{"formula": "L10 FeNi", "sg": "P4/mmm", "xc": "r2SCAN meta-GGA", "ΔHf [eV per atom]": -0.1}
{"formula": "MgP2N4", "sg": "I-42d", "xc": "r2SCAN meta-GGA", "ΔHf [eV per atom]": -0.7}
{"formula": "Ag1 Be3 Cu5 Ti1", "sg": "P4mm", "xc": "r2SCAN meta-GGA", "ΔHf [eV per atom]": 0.0}
{"formula": "L21 CuAuZn2", "xc": "r2SCAN meta-GGA", "ΔHf [eV per atom]": -0.2}
{"formula": "Be1 K2 Si4", "sg": "F-43m", "xc": "r2SCAN meta-GGA", "ΔHf [eV per atom]": 0.0}
{"formula": "C4 Ti2 V1 W1", "sg": "I-4m2", "xc": "r2SCAN meta-GGA", "ΔHf [eV per atom]": -0.6}
{"formula": "Ni3Pt7", "sg": "C2/m", "xc": "r2SCAN meta-GGA", "ΔHf [eV per atom]": -0.1, "experiment": "Pt0.7Ni0.3 (alloy, Fm-3m): formation enthalpy = -7.238 kJ/mol, or -0.07502 eV/atom (298 K, solid solution, from solid Pt and Ni)"}
{"formula": "Ge3 Mg1 Te4", "sg": "Cm", "xc": "r²SCAN+rVV10", "ΔHf [eV per atom]": -0.3}
{"formula": "MgZr4N6", "sg": "C2/m", "xc": "r2SCAN meta-GGA", "ΔHf [eV per atom]": -1.7}
{"formula": "Ga1 H1 Ni3", "sg": "Pm-3m", "xc": "r2SCAN meta-GGA", "ΔHf [eV per atom]": -0.3}
{"formula": "Ni2 Pd3", "sg": "P-1", "xc": "r2SCAN meta-GGA", "ΔHf [eV per atom]": 0.0}
{"formula": "SrTa2O6", "sg": "P-31m", "xc": "HSE06 hybrid DFT", "ΔHf [eV per atom]": -3.1}
{"formula": "TlLa2I2", "sg": "R-3m", "xc": "r2SCAN meta-GGA", "ΔHf [eV per atom]": -1.2}
{"formula": "Cd1 Pb2 S3", "sg": "P-3m1", "xc": "r2SCAN meta-GGA", "ΔHf [eV per atom]": -0.7}
{"formula": "pyrophyllite dehydroxylate (Al2Si4O11)", "xc": "r²SCAN+D4", "ΔHf [eV per atom]": -3.1}
{"formula": "Sc2ZnB6", "sg": "P6/mmm", "xc": "r2SCAN meta-GGA", "ΔHf [eV per atom]": -0.5}
{"formula": "Mg3 Ni1 O8 Si2", "sg": "R-3m", "xc": "r²SCAN+U", "ΔHf [eV per atom]": -2.9}
{"formula": "Zr3TiO8", "sg": "P21", "xc": "r²SCAN+rVV10", "ΔHf [eV per atom]": -3.7}
{"formula": "Na16 Pt1 Sn4 Te12", "sg": "I23", "xc": "HSE06 hybrid DFT", "ΔHf [eV per atom]": -0.8}
{"formula": "In1 Ir2 Pt4 Sn1", "sg": "P4/mmm", "xc": "r2SCAN meta-GGA", "ΔHf [eV per atom]": -0.2}
{"formula": "Al2 Mg1 N4 Si1", "sg": "P21", "xc": "r2SCAN meta-GGA", "ΔHf [eV per atom]": -1.5}
{"formula": "Sc3PS3", "sg": "Pm-3m", "xc": "r²SCAN+rVV10", "ΔHf [eV per atom]": -2.0}
{"formula": "B6 Ni2 Y3", "sg": "Immm", "xc": "r2SCAN meta-GGA", "ΔHf [eV per atom]": -0.5}
{"formula": "LaYGa2O6", "sg": "Pmc21", "xc": "HSE06 hybrid DFT", "ΔHf [eV per atom]": -2.8}
{"formula": "ScI3 (scandium triiodide)", "sg": "R-3c", "xc": "r2SCAN meta-GGA", "ΔHf [eV per atom]": -1.4, "experiment": "ScI3 (FeCl3 type, R-3): formation enthalpy = -552 kJ/mol (298 K)"}
{"formula": "Cs1 F9 In1 Na1 O2 Y2", "sg": "Amm2", "xc": "r²SCAN+rVV10", "ΔHf [eV per atom]": -3.4}
{"formula": "Ga8 In4 Li6 S5 Se12 Zn2", "sg": "P3m1", "xc": "r²SCAN+rVV10", "ΔHf [eV per atom]": -0.9}
{"formula": "F1 Mo1 O2", "sg": "I4/m", "xc": "r²SCAN+U", "ΔHf [eV per atom]": -2.2}
{"formula": "Ga2 Nd1 Zn2", "sg": "I4/mmm", "xc": "r2SCAN meta-GGA", "ΔHf [eV per atom]": -0.6}
{"formula": "Mo1 V1 W1", "sg": "P3m1", "xc": "revTPSS", "ΔHf [eV per atom]": -0.1}
{"formula": "ScAs (scandium monoarsenide)", "sg": "P63/mmc", "xc": "HSEsol", "ΔHf [eV per atom]": -1.4, "experiment": "ScAs (NaCl structure, Fm-3m): formation enthalpy = -65.2 kcal/mol, or -1.41 eV/atom"}
{"formula": "Cu1 Na1 O1", "sg": "Cmme", "xc": "r2SCAN meta-GGA", "ΔHf [eV per atom]": -1.0}